First-principles data

RuIr$_2$Co (space group P4/mmm), (110) slab, 3.8 Å film by MACE-MPA-0 (machine-learned potential) -> surface energy 2.7 J/m2
Sc$_3$AgAl$_3$Ge$_2$ (space group P$\bar{6}$2m), (10$\bar{1}$0) slab, 5.8 Å film by DFT-LDA (remark: doubtful: it includes the strain energy of another functional's geometry) -> surface energy 1.4 J/m2
InAuSb2 (space group P3m1), (11-20) surface, 8.6 Å film by r²SCAN -> surface energy 0.2 J/m2
LaAuAs (space group P6$_3$/mmc), (11$\bar{2}$0) slab, 6.6 Å film by GGA-PBEsol -> surface energy 1.0 J/m2
SrPdTe (space group I4$_1$md), (110) slab, 4.7 Å film by GGA-PBEsol -> surface energy 0.6 J/m2
ScZrS (space group P4/nmm), (100) surface, 7.2 Å film by GGA-PBEsol -> surface energy 1.5 J/m2
Sc$_4$IrCoNi$_2$ (space group R$\bar{3}$m), (11$\bar{2}$0) slab, 8.9 Å film by r²SCAN -> surface energy 1.6 J/m2
AgAl (space group C2/m), (100) slab, 12.2 Å film by HSE (remark: doubtful: it includes the strain energy of another functional's geometry) -> surface energy 1.1 J/m2
Sr2PdO3 (space group Immm), (001) surface, 12.7 Å film by GGA-PBEsol -> surface energy 0.7 J/m2
InGa3PSb3 (space group P1), (010) surface, 10.7 Å film by SCAN+rVV10 (remark: doubtful: it includes the strain energy of another functional's geometry) -> surface energy 0.6 J/m2
MgLaIrGe2 (space group I-4m2), (100) surface, 10.4 Å film by rev-vdW-DF2 (remark: doubtful: it includes the strain energy of another functional's geometry) -> surface energy 1.4 J/m2
FeCo$_3$Ni$_2$ (space group P3m1), (11$\bar{2}$0) slab, 7.4 Å film by HISS (remark: doubtful: it includes the strain energy of another functional's geometry) -> surface energy 1.2 J/m2
BaTeO4 (space group P21/c), (001) surface, 6.8 Å film by HSE -> surface energy 0.5 J/m2
Zr$_2$S$_3$ (space group C2/m), (010) slab, 16.1 Å film by BEEF-vdW (remark: doubtful: it includes the strain energy of another functional's geometry) -> surface energy 0.7 J/m2
ZnInGeAs$_3$ (space group Cm), (010) slab, 4.1 Å film by r²SCAN -> surface energy 0.5 J/m2
NiAgAl$_3$ (space group R3m), (11$\bar{2}$0) slab, 7.1 Å film by MACE-MPA-0 (machine-learned potential) -> surface energy 1.0 J/m2
ordered Cd$_{0.75}$Hg$_{0.25}$S$_{0.75}$Se$_{0.25}$ (space group Cm), (010) slab, 10.4 Å film by HSEsol (remark: doubtful: it includes the strain energy of another functional's geometry) -> surface energy 0.3 J/m2
SrAu2Ag2 (space group I4/mmm), (100) surface, 4.1 Å film by r²SCAN -> surface energy 0.9 J/m2
Pb$_4$SnSe$_4$Te (space group Cm), (010) slab, 6.5 Å film by PET-OMat-S (machine-learned potential) -> surface energy 0.4 J/m2
BaAg$_2$HfSe$_4$ (space group I222), (001) slab, 12.8 Å film by SCAN (remark: doubtful: it includes the strain energy of another functional's geometry) -> surface energy 0.3 J/m2
Sc$_4$AsTe$_3$ (space group I4/mmm), (100) slab, 14.2 Å film by GGA-PBEsol -> surface energy 0.4 J/m2
Ti$_5$NiGa$_4$ (space group P4/mmm), (110) slab, 3.9 Å film by MACE-MPA-0 (machine-learned potential) -> surface energy 1.5 J/m2
NaNdO$_2$ (space group I4$_1$/amd), (001) slab, 5.3 Å film by PBEsol+SOC -> surface energy 0.7 J/m2
Y$_6$ZnSe$_5$ (space group C2/m), (010) slab, 6.1 Å film by r²SCAN -> surface energy 1.0 J/m2
Nb2B3 (space group Cmcm), (001) surface, 9.3 Å film by HSE12s (remark: doubtful: it includes the strain energy of another functional's geometry) -> surface energy 3.3 J/m2
Fr2RbLuF6 (space group Fm-3m), (110) surface, 10.2 Å film by GGA-PBEsol -> surface energy 0.2 J/m2
MnNi$_3$ (space group R$\bar{3}$m), (0001) slab, 16.2 Å film by MEAM (force field) -> surface energy 1.5 J/m2
WRuNiSi$_3$ (space group R3m), (11$\bar{2}$0) slab, 5.8 Å film by r²SCAN -> surface energy 2.0 J/m2
Cu$_2$ZnI$_4$ (space group I$\bar{4}$2m), (101) slab, 21.3 Å film by HSE -> surface energy 0.1 J/m2
BaScAuS$_3$ (space group Cmcm), (110) slab, 11.3 Å film by GGA-PBEsol -> surface energy 0.5 J/m2
InHBr (space group C2/m), (001) slab, 13.4 Å film by rev-vdW-DF2 -> surface energy 0.2 J/m2
Fr$_2$Ni$_3$Te$_4$ (space group Fmmm), (110) slab, 8.6 Å film by PET-MAD-S 1.6 (machine-learned potential) -> surface energy 0.5 J/m2